DFT (PBE) gives a (100) slab of Cd3SSeTe (Imm2, no. 44) (6.6 Å film) an average nearest-neighbour interatomic distance of 2.623 Å, a vertical distance between the film's topmost and bottommost nuclei of 5.094 Å and a separation of the closest pair of atoms of 2.531 Å. DFT (PBE) gives a (101) slab of KInTe2 (I4/mcm, no. 140) (11.4 Å film) an average nearest-neighbour interatomic distance of 2.978 Å, a vertical distance between the film's topmost and bottommost nuclei of 9.827 Å and a separation of the closest pair of atoms of 2.652 Å.